[LDA+U] PrAgAl3 (I4mm): net magnetic moment μ = 0.42 μB per atom
[rigid-ion Morse (force field)] B8 barium oxide, -0.8% biaxial strain parallel to (112̄0): ΔE vs. the undeformed cell = 0.815 meV/atom, half-trace of the in-plane stress tensor (compression negative) = -0.779 GPa
[PBEsol] Zr2FeIn3 (P63/mmc) (remark: not the ground state): K0 = 106 GPa
[PET-OMat-S (machine-learned potential)] SnRb₂Cl₄ (C2/m, no. 12) (remark: doubtful: it relaxed to a cell whose proportions differ from the given one's by over 8%; without LO-TO splitting): highest-frequency Γ mode without LO–TO splitting = 200 1/cm
[PBEsol] GaHf₂C (R3m, no. 160): ΔEf = -0.78 eV/atom
[SevenNet-l3i5 (machine-learned potential)] ZrCr₄Se₈ (P3̄m1, no. 164) (remark: without LO-TO splitting): highest-frequency Γ mode without LO–TO splitting = 291 1/cm
[PBEsol] Pb₃S₂Te (C2/c, no. 15) (remark: doubtful): conduction-band effective mass = 0.13 mₑ
[mBJ] TlLaS₂ (R3̄m, no. 166), at the lattice parameters of LaTlSe₂ (remark: doubtful): conduction-band effective mass = 5.05 mₑ
[LDA] SnAg₄Sb (P4mm, no. 99): V/N = 19.4 A^3/atom
[HSEsol] V2PdLi (P4/mmm): DOS within ~0.2 eV of EF = 0.572 states/eV per atom
[PBEsol] ordered CuAlSeTe₀.₅S₀.₅ (P1, no. 1): V/N = 21.7 A^3/atom
[TASK] ordered Ge₃Sn₀.₅Si₁.₅C₃ (Pm, no. 6), ε_biax = +2% in the (001) plane, all other strains zero: direction-averaged hole mass mh (harmonic mean) = 0.334 mₑ